When CrSn2F11 [Iba2] is calculated with HSE06 hybrid DFT, the highest Cr on-site moment magnitude within atom-centered spheres is 2.43 Bohr magnetons.

We ran HSE06 hybrid DFT on Sn$_{3}$AgTl$_{2}$S$_{8}$ [R3m] and found that its highest Ag on-site moment magnitude within atom-centered spheres is 0.22 Bohr magnetons and its highest S on-site moment magnitude within atom-centered spheres is 0.12 Bohr magnetons.

When La2NiPtO6 [P21/c] is calculated with HSE06 hybrid DFT, the highest Ni on-site moment magnitude within atom-centered spheres is 1.69 Bohr magnetons.

We ran HSE06 hybrid DFT on Ce4CIBr4 [C2/m] and found that its highest Ce on-site moment magnitude within atom-centered spheres is 1.07 Bohr magnetons.

When FeBaCl$_{4}$ [I4$_{1}$22] is calculated with HSE06 hybrid DFT, the highest Fe on-site moment magnitude within atom-centered spheres is 3.51 Bohr magnetons.

We ran HSE06 hybrid DFT on PaCeN$_{2}$Te [I4mm] and found that its highest Ce on-site moment magnitude within atom-centered spheres is 0.92 Bohr magnetons.

When MoLiCsBr$_{6}$ [C2] is calculated with HSE06 hybrid DFT, the highest Mo on-site moment magnitude within atom-centered spheres is 1.52 Bohr magnetons.

We ran HSE06 hybrid DFT on VCeBr$_{6}$ [C2/m] and found that its highest V on-site moment magnitude within atom-centered spheres is 1.88 Bohr magnetons and its highest Ce on-site moment magnitude within atom-centered spheres is 0.98 Bohr magnetons.

When FeTlCs$_{2}$F$_{6}$ [Fm$\bar{3}$m] is calculated with HSE06 hybrid DFT, the highest Fe on-site moment magnitude within atom-centered spheres is 4.12 Bohr magnetons.

We ran HSE06 hybrid DFT on ZnMn2O4 [Cm] and found that its highest Mn on-site moment magnitude within atom-centered spheres is 3.98 Bohr magnetons and its highest O on-site moment magnitude within atom-centered spheres is 0.12 Bohr magnetons.

We ran HSE06 hybrid DFT on FeCuCl$_{5}$ [P$\bar{1}$] and found that its highest Fe on-site moment magnitude within atom-centered spheres is 3.90 Bohr magnetons, its highest Cu on-site moment magnitude within atom-centered spheres is 0.65 Bohr magnetons and its highest Cl on-site moment magnitude within atom-centered spheres is 0.17 Bohr magnetons.

When SrYNiTe3 [C2/m] is calculated with HSE06 hybrid DFT, the highest Ni on-site moment magnitude within atom-centered spheres is 0.94 Bohr magnetons.